First-principles data

| crystal | symmetry | case | theory | remark | result |
|---|---|---|---|---|---|
| W2GeSiTe8 | Pmmm | - | PET-OMAD-S (machine-learned potential) | - | wavenumber of the lowest-lying optical phonon at the Brillouin zone centre (negative if imaginary) -61.28 cm⁻¹ |
| cubic HfO2 | - | - | PET-OMat-S (machine-learned potential) | - | wavenumber of the lowest-lying optical phonon at the Brillouin zone centre (negative if imaginary) 235.1 cm⁻¹ |
| CoAl2 intermetallic | P-3m1 | at 8 GPa | MACE-MPA-0 (machine-learned potential) | - | wavenumber of the lowest-lying optical phonon at the Brillouin zone centre (negative if imaginary) 185.1 cm⁻¹ |
| tantalum carbide Ta3C2 | P63/mmc | - | MACE-MPA-0 (machine-learned potential) | - | wavenumber of the lowest-lying optical phonon at the Brillouin zone centre (negative if imaginary) -64.63 cm⁻¹ |
| L12 Zn3Ti | - | - | WC | - | wavenumber of the lowest-lying optical phonon at the Brillouin zone centre (negative if imaginary) 176.6 cm⁻¹ |
| cesium hafnium lead chloride Cs4HfPbCl12 | R-3m | - | PET-OMat-S (machine-learned potential) | - | wavenumber of the lowest-lying optical phonon at the Brillouin zone centre (negative if imaginary) 18.77 cm⁻¹ |
| TaIrO4 | Cmmm | - | DFT (PBEsol) | - | wavenumber of the lowest-lying optical phonon at the Brillouin zone centre (negative if imaginary) 53.08 cm⁻¹ |
| Ba2TiSnO6 | Fm-3m | at 4 GPa | DFT (PBEsol) | - | wavenumber of the lowest-lying optical phonon at the Brillouin zone centre (negative if imaginary) 128.7 cm⁻¹ |
| MoSTe | - | two-dimensional (2D) nanosheet, +2% biaxial strain in its plane | PET-OMat-S (machine-learned potential) | - | wavenumber of the lowest-lying optical phonon at the Brillouin zone centre (negative if imaginary) 156.1 cm⁻¹ |
| Ca2NF | P-3m1 | - | SevenNet-0 (machine-learned potential) | - | wavenumber of the lowest-lying optical phonon at the Brillouin zone centre (negative if imaginary) -41.70 cm⁻¹ |
| scandium thallium selenide ScTlSe2 | R-3m | -3.6% uniaxial strain along [0001] | DFT (PBE) | - | wavenumber of the lowest-lying optical phonon at the Brillouin zone centre (negative if imaginary) 49.79 cm⁻¹ |
| ZnCdSSe | P3m1 | -0.8% uniaxial strain along [0001] | r2SCAN meta-GGA | - | wavenumber of the lowest-lying optical phonon at the Brillouin zone centre (negative if imaginary) 45.04 cm⁻¹ |
| FeRhPdNi | Pmmm | - | DFT (PBE) | - | wavenumber of the lowest-lying optical phonon at the Brillouin zone centre (negative if imaginary) 127.1 cm⁻¹ |
| hafnium tin oxide HfSnO4 | Cmmm | +2.4% uniaxial strain along [100], other dimensions held | PET-OMAD-S (machine-learned potential) | - | wavenumber of the lowest-lying optical phonon at the Brillouin zone centre (negative if imaginary) 74.56 cm⁻¹ |
| Ti3CoSi4 | Pm | - | MACE-MPA-0 (machine-learned potential) | - | wavenumber of the lowest-lying optical phonon at the Brillouin zone centre (negative if imaginary) 109.0 cm⁻¹ |
| BaPb3 intermetallic | Pm-3m | - | DFT (PBEsol) | - | wavenumber of the lowest-lying optical phonon at the Brillouin zone centre (negative if imaginary) -33.88 cm⁻¹ |
| GeSnO4 | Cmmm | +3% uniaxial strain along [010] | rigid-ion Morse (force field) | - | wavenumber of the lowest-lying optical phonon at the Brillouin zone centre (negative if imaginary) 149.9 cm⁻¹ |
| tetragonal rutile SnO2 | - | -1.6% biaxial strain in the (001) plane | DFT (PBEsol) | - | wavenumber of the lowest-lying optical phonon at the Brillouin zone centre (negative if imaginary) 85.00 cm⁻¹ |
| MgAg2 intermetallic | Fd-3m | - | vdW-DF | - | wavenumber of the lowest-lying optical phonon at the Brillouin zone centre (negative if imaginary) -32.28 cm⁻¹ |
| InGaAsBi | Pmm2 | on the lattice of InGaAsSb | DFT (PBE) | doubtful: differences from other cells or methods may come from unequal k-meshes, smearings or other settings | wavenumber of the lowest-lying optical phonon at the Brillouin zone centre (negative if imaginary) 18.80 cm⁻¹ |
| B20 CoSi | P213 | -0.5% biaxial strain in the (001) plane | DFT (PBE) | - | wavenumber of the lowest-lying optical phonon at the Brillouin zone centre (negative if imaginary) 191.1 cm⁻¹ |
| lanthanum scandium tantalum oxide LaScTa2O8 | Cm | - | MACE-MPA-0 (machine-learned potential) | - | wavenumber of the lowest-lying optical phonon at the Brillouin zone centre (negative if imaginary) 64.32 cm⁻¹ |
| Li3AuF4 | I4/mmm | - | PET-MAD-S 1.6 (machine-learned potential) | - | wavenumber of the lowest-lying optical phonon at the Brillouin zone centre (negative if imaginary) -169.4 cm⁻¹ |
| lithium indium tin oxide LiInSnO4 | Pmc21 | - | MACE-MPA-0 (machine-learned potential) | - | wavenumber of the lowest-lying optical phonon at the Brillouin zone centre (negative if imaginary) 42.85 cm⁻¹ |
| 2H-InAs | - | - | r2SCAN meta-GGA | - | wavenumber of the lowest-lying optical phonon at the Brillouin zone centre (negative if imaginary) 40.58 cm⁻¹ |
| MgAlSe2I | P2/m | - | DFT (PBEsol) | - | wavenumber of the lowest-lying optical phonon at the Brillouin zone centre (negative if imaginary) 39.07 cm⁻¹; relative permittivity εr (electronic contribution, averaged over directions) 6.636; n_avg (long-wavelength limit, mean over directions) 2.576 |
| CuPt-type GaInP2 | - | +1.5% biaxial strain in the (0001) plane, other dimensions held | GFN1-xTB (tight binding) | - | wavenumber of the lowest-lying optical phonon at the Brillouin zone centre (negative if imaginary) 56.65 cm⁻¹ |
| wurtzite BAs | P63mc | - | DFT (PBEsol) | - | wavenumber of the lowest-lying optical phonon at the Brillouin zone centre (negative if imaginary) 130.2 cm⁻¹ |
| O1-NiO2 | P-3m1 | - | PBE+D3(BJ) | - | wavenumber of the lowest-lying optical phonon at the Brillouin zone centre (negative if imaginary) 480.6 cm⁻¹ |
| PdFe2 | P-3m1 | - | DFT (PBEsol) | - | wavenumber of the lowest-lying optical phonon at the Brillouin zone centre (negative if imaginary) -82.26 cm⁻¹ |
| GeSiC2 | P3m1 | +1.2% biaxial strain in the (11-20) plane | DFT (PBEsol) | - | wavenumber of the lowest-lying optical phonon at the Brillouin zone centre (negative if imaginary) 201.6 cm⁻¹ |
| Cd5Zn3S8 | Cm | - | MACE-MPA-0+D3(BJ) (machine-learned potential) | - | wavenumber of the lowest-lying optical phonon at the Brillouin zone centre (negative if imaginary) 32.82 cm⁻¹ |